First-principles data

| compound | symmetry | case | theory | remark | result | experimental value |
|---|---|---|---|---|---|---|
| monoclinic MgB2F8 | C2/m | two-dimensional (2D) nanosheet, 1 layer | rVV10 | - | CBM depth below vacuum 2.7 eV | - |
| Ga3TeSeS | Cm | sheet, 1 layer | r²SCAN+D3(BJ) | - | heat of formation -0.6 eV per atom | - |
| rhombohedral MgTe | R-3m | two-dimensional (2D) nanosheet, 4 layers | HSE06+D3 | - | cleavage energy E_cl 0.2 J m⁻² | - |
| HfS2Cl2 | - | substitutional I impurity at the Cl site (I_Cl) in a sheet, 1 in 12 | DFT (PBEsol) | - | energy of substitution 1.0 eV | - |
| monoclinic Zn3Cd5Se8 | Cm | neutral missing Se atom (v_Se) (site 8 of 8), 32-atom cell, from the pure elements | r2SCAN meta-GGA | - | formation enthalpy 3.0 eV | - |
| monoclinic Cd4MgS5 | Cm | substitutional Cl impurity at the S site (Cl_S) (site 2 of 5), 1 in 15 | WC | doubtful | total spin magnetic moment of the cell 0.225 μB; maximum local spin moment 0.019 μB | - |
| (10-10)-oriented hexagonal Zn2BeSTe2 surface | P6_3mc | 10.4 Å film | HSE06 hybrid DFT | - | CBM depth below vacuum 3.3 eV | - |
| (100)-oriented marcasite-type NiSe2 surface | Pnnm | 12.1 Å film | r²SCAN+rVV10 | - | workfunction 5.1 eV | - |
| AgSe2NbO7 | Cmcm | S substituting for Se, 1 in 8 | r²SCAN+D3(BJ) | - | lattice constant a 10.77 angstrom; unit-cell parameter b 7.767 angstrom; lattice parameter c 7.276 angstrom; doped-site bond distance d_avg, averaged over the 3 nearest neighbours 1.553 angstrom; volumetric strain based on volume per atom -0.089 % | - |
| (100)-oriented monoclinic In2AuPd8 surface | C2/m | 13.4 Å film | HSE06 hybrid DFT | - | workfunction 4.4 eV | - |
| Bi4STeSe4 | Cm | - | HSE06+D3 | - | volume 30 A^3/atom | - |
| Ag5Al3 | C2/m | (100) surface, 13.9 Å film | TM | - | density of states within about 0.2 eV of the Fermi energy 0.283 states/eV per atom | - |
| A15 IrNb3 | - | - | rMGGAC | - | density of states within about 0.4 eV of the Fermi energy 0.699 states/eV per atom | - |
| Sr3ScIn12 | P4/mmm | neutral In vacancy (site 5 of 5), 32-atom cell | WC | - | density of states within about 0.4 eV of the Fermi energy 0.545 states/eV per atom | - |
| monoclinic Zn2Pt7Ca3 | C2/m | - | HISS | - | density of states within about 0.4 eV of the Fermi energy 0.366 states/eV per atom | - |
| monoclinic B4P2AsSb | Cm | - | DFT (PBEsol) | without LO-TO splitting | top zone-centre optical mode 785 cm-1 | - |
| monoclinic AuAg5Pd3Mn2 | Cm | - | HSE06 hybrid DFT | - | density of states within about 0.4 eV of the Fermi energy 0.272 states/eV per atom; spin polarization around the Fermi energy -14.01 %; maximum local spin moment 4.536 μB | - |
| (010)-oriented orthorhombic AlTa3 surface | Cmcm | 14.2 Å film | HSE06 hybrid DFT | - | calculated VBM–CBM gap 0.0 eV | bulk AlTa3 (phase not stated): band gap 0 eV (metallic, no gap) |
| monoclinic Mo3TaS4Se4 | Pm | - | SevenNet-0 (machine-learned potential) | doubtful: it includes the strain energy of another functional's geometry | heat of formation -0.8 eV per atom | - |
| (10-10)-oriented hexagonal YMg6Ca2 surface | P6/mmm | 7.9 Å film | HSEsol | doubtful | density of states within about 0.2 eV of the Fermi energy 0.784 states/eV per atom | - |
| Ca2RhAl3 | R-3m | neutral Rh vacancy, 24-atom cell | DFT (PBEsol) | - | density of states within about 0.4 eV of the Fermi energy 0.535 states/eV per atom | - |
| tetragonal IrZrBa | P4/nmm | - | DFT (PBEsol) | - | bulk modulus B 50 GPa | - |
| (100)-oriented monoclinic IrCaB surface | C2/m | 7.0 Å film | HSE06 hybrid DFT | - | calculated VBM–CBM gap 0.0 eV | - |
| MoZnInF6 | P312 | (11-20) surface, 5.5 Å film | r²SCAN+rVV10 | - | magnetic moment 0.3 μB per atom | - |
| orthorhombic IrTiP | Pnma | neutral Ti antisite on the Ir site (Ti_Ir), 24-atom cell, from the pure elements | r2SCAN meta-GGA | - | formation enthalpy 0.4 eV | - |
| W2TiVO8 | Imm2 | neutral O vacancy (site 2 of 4), 36-atom cell | r²SCAN+D3(BJ) | - | density of states within about 0.4 eV of the Fermi energy 0.301 states/eV per atom; spin polarization around the Fermi energy 16.30 %; total spin magnetic moment of the cell 3.641 μB; maximum local spin moment 1.478 μB | - |
| tetragonal Ni3RhCa2Sb4 | P-4m2 | neutral missing Sb atom (v_Sb) (site 3 of 3), 30-atom cell, from the pure elements | PET-OMat-S (machine-learned potential) | - | formation enthalpy 2.8 eV | - |
| monoclinic InLuBa2O5 | Cm | - | r2SCAN meta-GGA | - | heat of formation -2.8 eV per atom | - |
| tetragonal AgSbS2 | P4mm | - | rMS-RPBEl | - | heat of formation 0.0 eV per atom | AgSbS2 (phase not stated): formation enthalpy -103 kJ/mol (298 K, EMF) |
| tetragonal PdRh3Sr2Ge4 | P-4m2 | neutral H in an interstitial position (H_i), 30-atom cell, from the pure elements | r2SCAN meta-GGA | - | formation enthalpy 0.2 eV | - |
| tetragonal InRh4Se8 | I-4m2 | substitutional Te impurity at the Se site (Te_Se) (4-fold site), 1 in 16 | DFT (PBEsol) | doubtful: the cell isn't fully relaxed | energy of substitution 0.3 eV | - |
| (10-10)-oriented rhombohedral MoVF6 surface | R-3 | 4.5 Å film | r2SCAN meta-GGA | - | maximum local spin moment 1.949 μB | - |